DFT results

Ru3Rh2CoAl6(001) surface (Immm), slab thickness = 18.8 Å / N12 / work function 4.50 eV
BaIrCu(100) surface (C2/m), slab thickness = 5.3 Å / r2SCAN+SOC / work function 2.32 eV
Sc5RuAl4(110) surface (P4/mmm), slab thickness = 4.7 Å / GGA-PBEsol / work function 3.54 eV
Hf2TaNbGe2(001) surface (Immm), slab thickness = 7.3 Å / r2SCAN+SOC / work function 3.25 eV
tetragonal GeP(110) surface, slab thickness = 10.0 Å / GGA-PBEsol / work function 4.33 eV
RhPt3 (I4/mmm), (100) surface, 3.9 Å film / r2SCAN+SOC / work function 5.63 eV
Sc2Pt2Ga(100) surface (Immm), slab thickness = 4.2 Å / HISS+SOC / work function 3.96 eV
CaLaRh4In2(11-20) surface (P-6m2), slab thickness = 11.3 Å / r2SCAN+SOC / work function 3.57 eV
MnAuAg(100) surface (I4mm), slab thickness = 8.3 Å / GGA-PBEsol / work function 4.29 eV
VNi3, (10-10)-oriented film, approx. thickness 8 Å, Cu instead of the outermost Ni / r²SCAN / work function 4.82 eV
Sc2SiSe(001) surface (Cmcm), slab thickness = 3.7 Å / LDA / work function 3.52 eV
ε-Ti2N(001) surface (P42/mnm), slab thickness = 7.5 Å / r²SCAN / work function 3.12 eV
CaIrO3 (R-3), (0001) surface, 14.5 Å film / GGA-PBEsol / work function 4.69 eV
Ta2IrAl3(10-10) surface (P63/mmc), slab thickness = 8.9 Å / HSEsol+SOC / work function 4.07 eV
PtAu5Ag4(101) surface (P4/mmm), slab thickness = 11.3 Å / r²SCAN / work function 4.63 eV
TaNbSn (I4mm), (100) surface, 12.3 Å film / LDA / work function 3.87 eV
ThSb(110) surface (Pm-3m), slab thickness = 8.1 Å / GGA-PBEsol / work function 3.60 eV
Cu2AlTeSe2(100) surface (Cmc21), slab thickness = 17.7 Å / MVS / work function 5.81 eV
YWO4 (Cmmm), (010) surface, 13.8 Å film / HSE / work function 3.84 eV
HfSHBr, tantalum dopant on a hafnium site in a sheet, 1-in-9 replacement / TASK (remark: doubtful) / work function 4.87 eV
BaSr2Au6 (P6/mmm), (10-10) surface, 21.4 Å film / N12 / work function 3.30 eV
Ti2ZrMoC4 (R3m), (11-20) surface, 7.8 Å film / r2SCAN+D3(BJ) / work function 3.65 eV
Ti3Pd2(101) surface (P4/mmm), slab thickness = 5.6 Å / GGA-PBEsol / work function 4.08 eV
Pd2Au6Al(100) surface (C2/m), slab thickness = 7.0 Å / HSE / work function 4.88 eV
NiCo2Se4(010) surface (C2/m), slab thickness = 5.3 Å / optPBE-vdW / work function 5.24 eV
NpSe3 (P21/m), sheet, 2 layers / rVV10+SOC / work function 5.38 eV
Ti2PdN(11-20) surface (P63/mmc), slab thickness = 5.9 Å / r²SCAN / work function 3.43 eV
MnSe (P63mc), (10-10) surface, 10.8 Å film / GGA-PBEsol (remark: not the ground state) / work function 4.74 eV
WB2(11-20) surface (R-3m), slab thickness = 9.0 Å / r²SCAN / work function 4.97 eV
Ti2Ni3Cu3(10-10) surface (R32), slab thickness = 7.8 Å / GGA-PBEsol / work function 4.45 eV
Nb4Ru5Ir(001) surface (P-1), slab thickness = 12.2 Å / r²SCAN / work function 4.00 eV
PtS2, Fe substituting for Pt in a sheet, 8.33% Fe / GGA-PBEsol / work function 5.77 eV